First-principles data

Within r2SCAN, NiRu (space group P4/mmm) (remark: doubtful: it includes the strain energy of another functional's geometry) is found to have an energy of mixing from Ni and Ru in the Fm-3m structure of 126.4 meV/atom.